{"compound": "L12 ScAl3", "space_group": "Pm-3m", "method": "LDA", "density of states within about 0.2 eV of the Fermi energy [states/eV per atom]": 0.295, "⟨v_F⟩ [10⁵ m/s]": 7.798}